Compound	Case	Functional	Result
second saddle point on the pathway for aqueous-phase Si–N cleavage by H3PO4 in a Si(NH2)(OH)2–NHSiH3 cluster representing silicon nitride	3 further explicit waters, etchant at 1 mol/L, associative path; at this point: H transfer	ωB97M-V/SMD//B3LYP-D4	Wiberg bond order (WBO) of the silicon–nitrogen bond to the leaving group 0.61; net atomic charge of the silicon centre from intrinsic atomic orbitals 1.82 e; IAO charge q(N) of the leaving atom -1.07 e
second transition state in the aqueous cleavage of the Si-N bond of Si(SiH3)2(NH2)-NHSiH3 (a cluster model of silicon-rich nitride) by acid hydrolysis with H3O⁺	3 further explicit waters, etchant at 1 mol/L, associative path; at this point: 2 H transfers	ωB97M-V/SMD//B3LYP-D4	Wiberg bond order (WBO) of the silicon–nitrogen bond to the leaving group 0.70; net atomic charge of the silicon centre from intrinsic atomic orbitals 0.93 e; IAO charge q(N) of the leaving atom -1.06 e
TS3 (Si–N bond cleavage, Si nitride model cluster Si(NH2)3-NHSi(OH)3, aqueous HF2⁻ etchant)	3 further explicit waters, etchant at 1 mol/L, associative path; at this point: H transfer	ωB97M-V/SMD//B3LYP-D4	Wiberg bond order (WBO) of the silicon–nitrogen bond to the leaving group 0.38; net atomic charge of the silicon centre from intrinsic atomic orbitals 1.78 e; IAO charge q(N) of the leaving atom -0.98 e
intermediate in the aqueous cleavage of the Si-N bond of Si(OH)3-NHSiH3 (a cluster model of silicon nitride) by H2PO4⁻	3 further explicit waters, etchant at 1 mol/L, associative path; at this point: adduct	ωB97M-V/SMD//B3LYP-D4	Wiberg bond order (WBO) of the silicon–nitrogen bond to the leaving group 0.38; net atomic charge of the silicon centre from intrinsic atomic orbitals 1.85 e; IAO charge q(N) of the leaving atom -0.94 e
first transition structure in the reaction where NH3 cleaves the Si–N bond of Si(OH)3–N(SiH3)2 (a molecular model of silicon nitride) in water	3 further explicit waters, etchant at 1 mol/L, associative path; at this point: Si-N forms	ωB97M-V/SMD//B3LYP-D4	Wiberg bond order (WBO) of the silicon–nitrogen bond to the leaving group 0.46; net atomic charge of the silicon centre from intrinsic atomic orbitals 1.82 e; IAO charge q(N) of the leaving atom -1.10 e; Si-N Wiberg bond order (forming bond) 0.13
the fourth transition state in the aqueous cleavage of the Si-N bond of Si(NH2)3-N(SiH3)2 (a cluster model of silicon nitride) by HF	3 further explicit waters, etchant at 1 mol/L, associative path; at this point: 2 H transfers	ωB97M-V/SMD//B3LYP-D4	Wiberg bond order (WBO) of the silicon–nitrogen bond to the leaving group 0.38; net atomic charge of the silicon centre from intrinsic atomic orbitals 1.75 e; IAO charge q(N) of the leaving atom -1.10 e
eighth transition state in the aqueous cleavage of the Si-N bond of Si(NH2)3-NHSi(NH2)3 (a cluster model of silicon nitride) by HF with H3O⁺	3 further explicit waters, etchant at 1 mol/L, its parts already together, associative path; at this point: Si-N breaks	ωB97M-V/SMD//B3LYP-D4	Wiberg bond order (WBO) of the silicon–nitrogen bond to the leaving group 0.14; net atomic charge of the silicon centre from intrinsic atomic orbitals 1.82 e; IAO charge q(N) of the leaving atom -1.00 e
first transition state in the aqueous cleavage of the Si-N bond of Si(NH2)3-NH2 (a cluster model of silicon nitride) by HO2⁻ (keeping its O-O bond)	3 further explicit waters, etchant at 1 mol/L, associative path; at this point: Si-O forms	ωB97M-V/SMD//B3LYP-D4	Wiberg bond order (WBO) of the silicon–nitrogen bond to the leaving group 0.82; net atomic charge of the silicon centre from intrinsic atomic orbitals 1.71 e; IAO charge q(N) of the leaving atom -1.04 e; Si-O Wiberg bond order (forming bond) 0.17
first intermediate in the cleavage of the Si–N bond of the SiCN cluster model Si(NH2)3-NHSi(CH3)3 by OH⁻ in water	3 further explicit waters, etchant at 1 mol/L, associative path; at this point: adduct	ωB97M-V/SMD//B3LYP-D4	Wiberg bond order (WBO) of the silicon–nitrogen bond to the leaving group 0.70; net atomic charge of the silicon centre from intrinsic atomic orbitals 1.69 e; IAO charge q(N) of the leaving atom -1.14 e; Si-O WBO (newly formed bond) 0.52
first intermediate in the aqueous cleavage of the Si-N bond of Si(NH2)2(OH)-NHSiH3 (a cluster model of silicon nitride) by HF with H3PO4	3 further explicit waters, etchant at 1 mol/L, its parts already together, associative path; at this point: adduct	ωB97M-V/SMD//B3LYP-D4	Wiberg bond order (WBO) of the silicon–nitrogen bond to the leaving group 0.81; net atomic charge of the silicon centre from intrinsic atomic orbitals 1.84 e; IAO charge q(N) of the leaving atom -1.18 e; Si-F WBO (newly formed bond) 0.50
transition state of the first step of aqueous silicon–nitrogen bond cleavage by H2PO4⁻ in the silicon nitride model compound Si(OH)3–NHSiH3	3 further explicit waters, etchant at 1 mol/L, associative path; at this point: Si-O forms and H transfer	ωB97M-V/SMD//B3LYP-D4	Wiberg bond order (WBO) of the silicon–nitrogen bond to the leaving group 0.48; net atomic charge of the silicon centre from intrinsic atomic orbitals 1.82 e; IAO charge q(N) of the leaving atom -0.95 e; Si-O Wiberg bond order (forming bond) 0.23
the fourth intermediate in the aqueous cleavage of the Si-N bond of Si(NH2)F2-N(SiH3)2 (a cluster model of silicon nitride) by HF with H3O⁺	3 further explicit waters, etchant at 1 mol/L, its parts already together, associative path; at this point: adduct	ωB97M-V/SMD//B3LYP-D4	Wiberg bond order (WBO) of the silicon–nitrogen bond to the leaving group 0.44; net atomic charge of the silicon centre from intrinsic atomic orbitals 1.91 e; IAO charge q(N) of the leaving atom -1.08 e; Si-O WBO (newly formed bond) 0.54
second transition state in the aqueous cleavage of the Si-N bond of Si(OH)3-NHSiH3 (a cluster model of silicon nitride) by H2O2 (keeping its O-O bond)	3 further explicit waters, etchant at 1 mol/L, associative path; at this point: H transfer	ωB97M-V/SMD//B3LYP-D4	Wiberg bond order (WBO) of the silicon–nitrogen bond to the leaving group 0.60; net atomic charge of the silicon centre from intrinsic atomic orbitals 1.82 e; IAO charge q(N) of the leaving atom -1.09 e
second intermediate in the aqueous cleavage of the Si-N bond of SiF2-NH in the ring SiF2NH(SiH2NH)2 (a cluster model of silicon nitride) by acid hydrolysis with H3O⁺	3 further explicit waters, etchant at 1 mol/L, associative path; at this point: adduct	ωB97M-V/SMD//B3LYP-D4	Wiberg bond order (WBO) of the silicon–nitrogen bond to the leaving group 0.72; net atomic charge of the silicon centre from intrinsic atomic orbitals 1.88 e; IAO charge q(N) of the leaving atom -1.18 e; Si-O WBO (newly formed bond) 0.68
sixth intermediate in the aqueous cleavage of the Si-N bond of Si(NH2)3-NHSi(OH)3 (a cluster model of silicon nitride) by water (helped by H3PO4)	3 further explicit waters, etchant at 1 mol/L, associative path; at this point: adduct	ωB97M-V/SMD//B3LYP-D4	Wiberg bond order (WBO) of the silicon–nitrogen bond to the leaving group 0.83; net atomic charge of the silicon centre from intrinsic atomic orbitals 1.77 e; IAO charge q(N) of the leaving atom -1.20 e; Si-O WBO (newly formed bond) 0.76
second transition state in the aqueous cleavage of the Si-N bond of Si(OH)3-NHCH3 (a cluster model of SiCN) by acid hydrolysis with H3O⁺	3 further explicit waters, etchant at 1 mol/L, associative path; at this point: Si-N breaks and H transfer	ωB97M-V/SMD//B3LYP-D4	Wiberg bond order (WBO) of the silicon–nitrogen bond to the leaving group 0.16; net atomic charge of the silicon centre from intrinsic atomic orbitals 1.92 e; IAO charge q(N) of the leaving atom -0.67 e